DFT results

| crystal | space group | theory | result |
|---|---|---|---|
| La2RuAu | Amm2, no. 38 | r²SCAN | average QTAIM atomic volume of La 23.1 Å3; average QTAIM atomic volume of Ru 26.4 Å3; average QTAIM atomic volume of Au 30.1 Å3 |
| ZrW3Fe8 | P3m1, no. 156 | r²SCAN | average QTAIM atomic volume of Zr 12.8 Å3; average QTAIM atomic volume of W 17.3 Å3; average QTAIM atomic volume of Fe 12.0 Å3 |
| CaMnF4 | P4/nbm, no. 125 | r2SCAN+U | average QTAIM atomic volume of Ca 11.1 Å3; average QTAIM atomic volume of Mn 10.4 Å3; average QTAIM atomic volume of F 13.9 Å3 |
| BiInSe3 | Cmc21, no. 36 | r2SCAN+rVV10 | average QTAIM atomic volume of Bi 23.5 Å3; average QTAIM atomic volume of In 18.2 Å3; average QTAIM atomic volume of Se 32.8 Å3 |
| LiPdPSe4 | I4/mcm, no. 140 | r²SCAN | average QTAIM atomic volume of Li 4.8 Å3; average QTAIM atomic volume of Pd 22.7 Å3; average QTAIM atomic volume of P 14.2 Å3; average QTAIM atomic volume of Se 32.4 Å3 |
| SrLa2Ru | R-3m, no. 166 | r²SCAN | average QTAIM atomic volume of Sr 51.0 Å3; average QTAIM atomic volume of La 35.3 Å3; average QTAIM atomic volume of Ru 32.6 Å3 |
| mercurous tungstate | C2/c, no. 15 | r²SCAN | average QTAIM atomic volume of Hg 24.7 Å3; average QTAIM atomic volume of W 9.4 Å3; average QTAIM atomic volume of O 14.0 Å3 |
| SrAu6Al | R-3m, no. 166 | r²SCAN | average QTAIM atomic volume of Sr 19.5 Å3; average QTAIM atomic volume of Au 24.8 Å3; average QTAIM atomic volume of Al 6.5 Å3 |
| Rb2Pb(SeO4)2 | R-3m, no. 166 | r²SCAN | average QTAIM atomic volume of Rb 23.3 Å3; average QTAIM atomic volume of Pb 21.9 Å3; average QTAIM atomic volume of Se 8.2 Å3; average QTAIM atomic volume of O 15.9 Å3 |
| BaNiHfS3 | P21/m, no. 11 | r²SCAN | average QTAIM atomic volume of Ba 25.9 Å3; average QTAIM atomic volume of Ni 12.3 Å3; average QTAIM atomic volume of Hf 12.7 Å3; average QTAIM atomic volume of S 25.8 Å3 |
| TiWMn2 | P4/mmm | r²SCAN | average QTAIM atomic volume of Ti 9.6 Å3; average QTAIM atomic volume of W 15.7 Å3; average QTAIM atomic volume of Mn 13.5 Å3 |
| SrAu3Ge2 | C2/m | r²SCAN | average QTAIM atomic volume of Sr 18.6 Å3; average QTAIM atomic volume of Au 23.9 Å3; average QTAIM atomic volume of Ge 18.9 Å3 |
| Tl2Ra2Ca3Cu4O12 | I4/mmm, no. 139 | r2SCAN+U | average QTAIM atomic volume of Tl 19.1 Å3; average QTAIM atomic volume of Ra 25.4 Å3; average QTAIM atomic volume of Ca 11.1 Å3; average QTAIM atomic volume of Cu 10.9 Å3; average QTAIM atomic volume of O 13.2 Å3 |
| LaYAu2 | Amm2, no. 38 | r²SCAN | average QTAIM atomic volume of La 22.4 Å3; average QTAIM atomic volume of Y 17.1 Å3; average QTAIM atomic volume of Au 31.8 Å3 |
| V2O3(SeO4)2 | C2/c, no. 15 | r²SCAN | average QTAIM atomic volume of V 6.7 Å3; average QTAIM atomic volume of Se 8.2 Å3; average QTAIM atomic volume of O 14.8 Å3 |
| LaNiAuGe2 | P4/nmm, no. 129 | r²SCAN | average QTAIM atomic volume of La 21.0 Å3; average QTAIM atomic volume of Ni 14.7 Å3; average QTAIM atomic volume of Au 21.8 Å3; average QTAIM atomic volume of Ge 18.1 Å3 |